Calculated properties

Task: estimate the PBE+D3 result for CdHgSSe in P3m1.
Answer: K0 63 GPa

Q: What does MACE-MPA-0 (machine-learned potential) give for As2Ga5InN4 in Cm, no. 8?
A: The K0 is 78 GPa.

Q: What does MACE-MPA-0 (machine-learned potential) give for CoFe6Pd5 in P4/mmm, no. 123?
A: The K0 is 169 GPa.

Task: estimate the PBEsol result for ordered HgSe0.5Te0.5 in P3m1, no. 156 (lattice fixed to that of Cd2SeTe).
Answer: K0 50 GPa

Task: estimate the PET-MAD-S 1.6 (machine-learned potential) result for C2Hf4N3Ti in R3m, no. 160.
Answer: K0 224 GPa

Task: estimate the MACE-MPA-0 (machine-learned potential) result for Al2GaInO6 in R3, no. 146.
Answer: K0 195 GPa

Task: estimate the PET-OMat-S (machine-learned potential) result for beta-AgMgSb in P4/nmm, no. 129.
Answer: K0 57 GPa

Task: estimate the PET-MAD-S 1.6+D3(BJ) (machine-learned potential) result for S4Se4Sn3Ti in P3m1, no. 156.
Answer: K0 38 GPa

In the lab, GaN (wurtzite, P63mc) shows a bulk modulus of 207 GPa (single crystal, X-ray diffraction).
Q: What does GFN1-xTB (tight binding) give for beta-gallium(III) nitride?
A: The K0 is 97 GPa.

Q: What does PET-OMAD-S (machine-learned potential) give for AgCCd2Cl in Imma, no. 74 (ordered Ima2 structure)?
A: The K0 is 83 GPa.

Task: estimate the GFN1-xTB (tight binding) result for Al4Ga4P5As3 in Cm.
Answer: K0 65 GPa

Q: What does MACE-MPA-0 (machine-learned potential) give for Ba3Hf2O9Zr in P-3m1, no. 164?
A: The K0 is 156 GPa.

Q: What does MACE-MPA-0 (machine-learned potential) give for In3Al3N2P4 in P3m1?
A: The K0 is 84 GPa.

In experiments on W (Im-3m), the bulk modulus is 310 GPa (bcc, 298 K).
Task: estimate the LDA result for W (wolfram).
Answer: K0 336 GPa

Task: estimate the MACE-MPA-0 (machine-learned potential) result for CrMnTe2 in Imm2, no. 44.
Answer: K0 48 GPa

Q: What does PET-MAD-S 1.6 (machine-learned potential) give for TaNbN2 in P-6m2 (P-6m2 order with 25% unlike pairs)?
A: The K0 is 259 GPa.

Task: estimate the SevenNet-0 (machine-learned potential) result for Al3As2BN2 in Pmm2, no. 25 (remark: doubtful: it relaxed to a cell whose proportions differ from the given one's by over 8%).
Answer: K0 116 GPa

In the lab, Ir (Fm-3m) shows a bulk modulus of 355 GPa (fcc, 300 K).
Q: What does GFN1-xTB (tight binding) give for Ir (iridium)?
A: The K0 is 213 GPa.

Task: estimate the PET-OMAD-S (machine-learned potential) result for ordered Si0.25Ge1.75Mo in Pm, no. 6.
Answer: K0 170 GPa

Q: What does SevenNet-0+D3(BJ) (machine-learned potential) give for CdSe2SnTe2Zn2 in Cmm2, no. 35 (remark: doubtful: it relaxed to a cell whose proportions differ from the given one's by over 8%)?
A: The K0 is 31 GPa.

Measurements on Bi (I, R-3m) find a bulk modulus of 31.5 GPa.
Q: What does LDA give for simple cubic elemental bismuth in Pm-3m, no. 221?
A: The K0 is 55 GPa.

Task: estimate the MACE-MPA-0 (machine-learned potential) result for InAgO in P4/mmm.
Answer: K0 83 GPa

Q: What does PBEsol give for Ca2LiTl in Fm-3m, no. 225?
A: The K0 is 30 GPa.

Task: estimate the r²SCAN result for TiSi in P63/mmc.
Answer: K0 116 GPa

Experimentally, unstrained CdS (wurtzite, P63mc) has a bulk modulus of 62 GPa (298 K).
Q: What does PBEsol give for CdS (cadmium(II) sulfide) in F-43m, no. 216 (lattice fixed to that of CdSe)?
A: The K0 is 32 GPa.

Task: estimate the PBEsol result for HfW5N6 in P-6m2.
Answer: K0 368 GPa

In experiments on MnTe2 (Pa-3), the bulk modulus is 32.4 GPa (pyrite).
Task: estimate the PET-OMat-S (machine-learned potential) result for MnTe2 (manganese ditelluride) in Pa-3, no. 205.
Answer: K0 63 GPa

Task: estimate the SevenNet-0 (machine-learned potential) result for AsB6P3Sb2 in Pm, no. 6.
Answer: K0 127 GPa

Q: What does PET-MAD-S 1.6 (machine-learned potential) give for CN4Ta2V3 in I4/mmm, no. 139?
A: The K0 is 276 GPa.

Q: What does PBEsol give for C2NbSi in P3m1, no. 156?
A: The K0 is 205 GPa.

Q: What does PBEsol give for LuNbO8Si2 in I-4m2, no. 119?
A: The K0 is 219 GPa.

Q: What does r²SCAN give for ordered Sc0.5Al0.5N in P4/mmm, no. 123?
A: The K0 is 232 GPa.